With MACE-MPA-0 (machine-learned potential), we obtain for CoPtPdSi3 (space group P4mm, no. 99) (remark: doubtful: it relaxed to a cell whose proportions differ from the given one's by over 8%) an E_form of -0.3 eV atom⁻¹. Calculations on Hf6CuGa2 (space group P-62m, no. 189) (at p = 8 GPa) with DFT (r2SCAN) yield a mean atomic volume of 18 A^3/atom. Calculations on Hg3Zn3S4Se2 (space group P3m1, no. 156) (-1.5% uniaxial strain parallel to [11-20]) with Stillinger-Weber (force field) yield a total energy per atom referenced to zero strain of 1.195 meV/atom and a σ (uniaxial, tension positive) of -1.069 GPa. Calculations on Sn4Ta4TeSe3 (space group I4mm, no. 107) with r2SCAN+D3(BJ) yield an average DOS within approximately ±0.4 eV of the Fermi level of 0.399 states/eV per atom.